Simulation summary

LaGaGeI (P-3m1), temperature: 300 | Boltzmann equation in PET-MAD, on a structure that the potential relaxed and DFT didn't | share of the lattice thermal conductivity that is tunnelling between modes at 300 K by the Boltzmann equation in a learned potential 1 % | share of the heat-carrying phonons' scattering that is by four-phonon collisions at 300 K by the Boltzmann equation in a learned potential 8 % | free path beyond which half of the heat is carried at 300 K by the Boltzmann equation in a learned potential 42.4 nm
marcasite-type ruthenium ditelluride (#58), temperature: 300 | Boltzmann equation in PET-MAD, on a structure that the potential relaxed and DFT didn't | share of the lattice thermal conductivity that is tunnelling between modes at 300 K by the Boltzmann equation in a learned potential 0.0 % | share of the heat-carrying phonons' scattering that is by four-phonon collisions at 300 K by the Boltzmann equation in a learned potential 6 % | free path beyond which half of the heat is carried at 300 K by the Boltzmann equation in a learned potential 54.2 nm
orthorhombic dicalcium silicide, temperature: 300 | Boltzmann equation in PET-MAD, on a structure that the potential relaxed and DFT didn't | share of the lattice thermal conductivity that is tunnelling between modes at 300 K by the Boltzmann equation in a learned potential 11 % | share of the heat-carrying phonons' scattering that is by four-phonon collisions at 300 K by the Boltzmann equation in a learned potential 7 % | free path beyond which half of the heat is carried at 300 K by the Boltzmann equation in a learned potential 13.3 nm
arsenopyrite (iron arsenic sulfide), temperature: 300 | Boltzmann equation in PET-MAD, on a structure that the potential relaxed and DFT didn't | share of the lattice thermal conductivity that is tunnelling between modes at 300 K by the Boltzmann equation in a learned potential 0.0 % | share of the heat-carrying phonons' scattering that is by four-phonon collisions at 300 K by the Boltzmann equation in a learned potential 3 % | free path beyond which half of the heat is carried at 300 K by the Boltzmann equation in a learned potential 74.7 nm